First-principles data

With r2SCAN, we obtain for C_i migration in tantalum nitride (TaN) (space group P-6m2) (in its stable configuration C displaces N and occupies its site, at the highest-energy transition state for 3D diffusion, C coordinated by 3 Ta and 3 N) a minimum C-Ta distance of 1.97 Å, a minimum C-N distance of 2.11 Å, a C offset from the nearest ideal N position of 1.81 Å and a C hop length of 1.85 Å.